DFT results

When volume diffusion of S in fcc Ag is calculated with r2SCAN (remark: this method missed its lab check), the migration barrier of the pair of substitutional S and a vacancy on Ag sites is 0.53 eV and the migration barrier of the S interstitial or interstitialcy is 0.47 eV.